Computed values

Task: estimate the transition-state theory on optB88-vdW//r2SCAN+rVV10 result for the reaction O-H* + WCl5 → O-WCl4* + HCl at a full inhibitor layer of bis(dimethylamino)dimethylsilane (bound by SiMe2(NMe2)2 + H* → SiC4H12N* + C2H7N; 1.8 per nm²), less one molecule per cell, on amorphous Al2O3 film surface with an areal OH density of 7.2/nm² (1.11 nm² periodic slab, gas held at 10 Pa) (remark: not checked against measurements; one patch of a glass that a learned potential made; the slab has a lower form; with estimated vibrations).
Answer: log10 of the net rate per site in s⁻¹, ignoring competing reactions (250 °C) 4.1, log10 of the net rate per site in s⁻¹, ignoring competing reactions (400 °C) 4.0 and log10 of the net rate per site in s⁻¹, ignoring competing reactions (550 °C) 4.0

Q: What does transition-state theory on r2SCAN+rVV10 give for the reaction N-H* + HfCp(NMe2)3 → N-Hf(C5H5)(NMe2)2* + HNMe2 (HfCp(NMe2)3 = (cyclopentadienyl)tris(dimethylamido)hafnium) at a full inhibitor layer of hexafluoroacetylacetone (enol) (bound by Hhfac + NH2* → C5HO2F6* + NH3; 1.7 per nm²), less one molecule per cell, on amorphous Si3N4 with 4.3 NH2 and 4.3 NH per nm² (1.16 nm² cell, gas at 10 Pa) (remark: not checked against measurements; its edge-sharing tetrahedra may be unusually reactive; one patch of a glass that a learned potential made; the slab has a lower form; with estimated vibrations)?
A: The log10 of the net rate per site in s⁻¹, ignoring competing reactions (150 °C) is 1.2, the log10 of the net rate per site in s⁻¹, ignoring competing reactions (250 °C) is 0.2 and the log10 of the net rate per site in s⁻¹, ignoring competing reactions (350 °C) is -0.5.

Q: What does transition-state theory on HSE06-D3(BJ)//r2SCAN+rVV10 give for the reaction C4H12NOSi* + H2O → C4H13NOSi + OH* at a full inhibitor layer of bis(dimethylamino)dimethylsilane (bound by SiMe2(NMe2)2 + H* → SiC4H12N* + C2H7N; 2.3 per nm²) on hydroxylated monoclinic ZrO2(-111), with 4.5 bridging OH per nm² (1.33 nm² cell, gas at 10 Pa) (remark: r2SCAN+rVV10 missed its lab check on layers' densities and losses; a higher saddle may lie on the way)?
A: The log10 of the net rate per site in s⁻¹, ignoring competing reactions (150 °C) is -7.7, the log10 of the net rate per site in s⁻¹, ignoring competing reactions (250 °C) is -5.4, the log10 of the net rate per site in s⁻¹, ignoring competing reactions (350 °C) is -4.4 and the log10 of the net rate per site in s⁻¹, ignoring competing reactions (450 °C) is -3.7.

Q: What does transition-state theory on optB88-vdW//r2SCAN+rVV10 give for the reaction [C2H3O2]* + Ru(chd)(CO)3 → [C2H3O2]Ru(chd)(CO)2* + CO (Ru(chd)(CO)3 = tricarbonyl(1,3-cyclohexadiene)ruthenium) at a full inhibitor layer of acetic acid (bound by AcOH → C2H3O2* + ½ H2; 5.6 per nm²) on bare TiN(100) slab (1.78 nm² periodic slab, gas held at 10 Pa) (remark: not checked against measurements; from a constrained structure, not a true saddle; its electronic state is in doubt; the final products' energy is unknown; with estimated vibrations)?
A: The log10 of the net rate per site in s⁻¹, ignoring competing reactions (150 °C) is -45.5, the log10 of the net rate per site in s⁻¹, ignoring competing reactions (250 °C) is -37.4 and the log10 of the net rate per site in s⁻¹, ignoring competing reactions (350 °C) is -31.8.

Task: estimate the transition-state theory on rev-vdW-DF2//r2SCAN+rVV10 result for the reaction HfCp(NMe2)3 → C11H22HfN3* + H* (by C-H scission; HfCp(NMe2)3 = (cyclopentadienyl)tris(dimethylamido)hafnium) at a full inhibitor layer of diethyl sulfide (bound by Et2S → C2H5S* + C2H5*; 2.5 per nm²) on bare Ru(0001) (1.57 nm² cell, gas at 10 Pa) (remark: not checked against measurements; an unconfirmed saddle; assumes that the H is carried off; the inhibitors move aside, over an unknown barrier; with estimated vibrations).
Answer: log10 of the net rate per site in s⁻¹, ignoring competing reactions (150 °C) -11.8, log10 of the net rate per site in s⁻¹, ignoring competing reactions (250 °C) -10.9 and log10 of the net rate per site in s⁻¹, ignoring competing reactions (350 °C) -10.3

Q: What does transition-state theory on optB88-vdW//r2SCAN+rVV10 give for the reaction N-H* + hexyne → N-(hexyne·H)* (hexyne = 3-hexyne) on AlN(0001) with θ(NH2) = 0.75 and θ(NH3) = 0.25 per top-layer Al atom (1.00 nm² periodic slab, gas held at 10 Pa) (remark: r2SCAN+rVV10 missed its lab check on sticking probabilities; a higher saddle may lie on the way; a lower path may exist; the polar slab has an unscreened field; the product can fall back, so it assumes a further step that takes 1 s)?
A: The log10 of the net rate per site in s⁻¹, ignoring competing reactions (150 °C) is -16.2, the log10 of the net rate per site in s⁻¹, ignoring competing reactions (250 °C) is -13.4, the log10 of the net rate per site in s⁻¹, ignoring competing reactions (350 °C) is -12.0 and the log10 of the net rate per site in s⁻¹, ignoring competing reactions (450 °C) is -12.2.

Task: estimate the transition-state theory on HSE06-D3(BJ)//r2SCAN+rVV10 result for the reaction C2H5O* → C2H4 + O* + H* at a full inhibitor layer of ethanol (bound by EtOH + OH* → C2H5O* + H2O; 4.1 per nm²) on amorphous TiO2 film surface with an areal OH density of 4.1/nm² (in-plane cell area 1.46 nm²) (remark: r2SCAN+rVV10 missed its lab check on layers' densities and losses; one patch of a glass that a learned potential made; the loss may only thin the layer).
Answer: log10 of the net rate per site in s⁻¹, ignoring competing reactions (150 °C) -5.2, log10 of the net rate per site in s⁻¹, ignoring competing reactions (250 °C) -1.9, log10 of the net rate per site in s⁻¹, ignoring competing reactions (350 °C) 0.4 and log10 of the net rate per site in s⁻¹, ignoring competing reactions (450 °C) 2.0

Task: estimate the transition-state theory on optB88-vdW//r2SCAN+rVV10 result for the reaction O-H* + Ru(EtCp)(dmpd) → O-Ru(EtCp)* + Hdmpd (Ru(EtCp)(dmpd) = (2,4-dimethylpentadienyl)(ethylcyclopentadienyl)ruthenium) at a full inhibitor layer of butylphosphonic acid (bound by BuPO3H2 + OH* → PC4H10O3* + H2O; 3.4 per nm²), less one molecule per cell, on amorphous SiO2 film surface with an areal OH density of 4.1/nm² (1.45 nm² periodic slab, gas held at 10 Pa) (remark: not checked against measurements; an unconfirmed saddle; one patch of a glass that a learned potential made; the slab has a lower form; with estimated vibrations).
Answer: log10 of the net rate per site in s⁻¹, ignoring competing reactions (150 °C) -4.9, log10 of the net rate per site in s⁻¹, ignoring competing reactions (250 °C) -4.1 and log10 of the net rate per site in s⁻¹, ignoring competing reactions (350 °C) -3.7

Q: What does transition-state theory on optB88-vdW//r2SCAN+rVV10 give for the reaction O-H* + Hf(NMe2)4 → O-Hf(NMe2)3* + HNMe2 (Hf(NMe2)4 = tetrakis(dimethylamido)hafnium) at a full inhibitor layer of pyrrole (bound by pyrrole + OH* → C4H4N* + H2O; 3.3 per nm²) on amorphous HfO2 film surface with an areal OH density of 6.7/nm² (1.19 nm² periodic slab, gas held at 10 Pa) (remark: not checked against measurements; an unconfirmed saddle; one patch of a glass that a learned potential made; with estimated vibrations)?
A: The log10 of the net rate per site in s⁻¹, ignoring competing reactions (150 °C) is -5.0, the log10 of the net rate per site in s⁻¹, ignoring competing reactions (250 °C) is -5.5 and the log10 of the net rate per site in s⁻¹, ignoring competing reactions (350 °C) is -5.8.

Q: What does transition-state theory on optB88-vdW//r2SCAN+rVV10 give for the reaction [C2H3O2]* + Ru(tmm)(CO)3 → [C2H3O2]Ru(tmm)(CO)2* + CO (Ru(tmm)(CO)3 = tricarbonyl(trimethylenemethane)ruthenium) at a full inhibitor layer of acetic acid (bound by AcOH → C2H3O2* + H*; 3.2 per nm²) on bare C54-TiSi2(001) (1.57 nm² cell, gas at 10 Pa) (remark: not checked against measurements; the slab has a lower form; with estimated vibrations)?
A: The log10 of the net rate per site in s⁻¹, ignoring competing reactions (150 °C) is -13.4, the log10 of the net rate per site in s⁻¹, ignoring competing reactions (250 °C) is -11.3 and the log10 of the net rate per site in s⁻¹, ignoring competing reactions (350 °C) is -9.8.

Task: estimate the transition-state theory on rev-vdW-DF2//r2SCAN+rVV10 result for the reaction O-H* + Ru(tmm)(CO)3 → O-Ru(CO)3(tmm·H)* (Ru(tmm)(CO)3 = tricarbonyl(trimethylenemethane)ruthenium) at a full inhibitor layer of (dimethylamino)trimethylsilane (bound by SiMe3(NMe2) + H* → SiC3H9* + C2H7N; 2.7 per nm²), less one molecule per cell, on Mo native oxide, modeled as a-MoO3 with 4.1 OH/nm² (1.46 nm² periodic slab, gas held at 10 Pa) (remark: not checked against measurements; a structure isn't fully relaxed; from a constrained structure, not a true saddle; one patch of a glass that a learned potential made; the product can fall back, so it assumes a further step that takes 1 s; with estimated vibrations).
Answer: log10 of the net rate per site in s⁻¹, ignoring competing reactions (150 °C) -5.6, log10 of the net rate per site in s⁻¹, ignoring competing reactions (250 °C) -7.1 and log10 of the net rate per site in s⁻¹, ignoring competing reactions (350 °C) -8.1

Task: estimate the transition-state theory on optB88-vdW//r2SCAN+rVV10 result for the reaction C6H6N* + H2O → aniline + OH* at a full inhibitor layer of aniline (bound by aniline → C6H6N* + ½ H2; 5.4 per nm²) on Cu(111) (clean surface) (1.48 nm² periodic slab, gas held at 10 Pa) (remark: r2SCAN+rVV10 missed its lab check on layers' densities and losses; the loss may only thin the layer; the reference surface relaxed to a lower form).
Answer: log10 of the net rate per site in s⁻¹, ignoring competing reactions (150 °C) -1.5, log10 of the net rate per site in s⁻¹, ignoring competing reactions (250 °C) -1.0, log10 of the net rate per site in s⁻¹, ignoring competing reactions (350 °C) -0.7 and log10 of the net rate per site in s⁻¹, ignoring competing reactions (450 °C) -0.5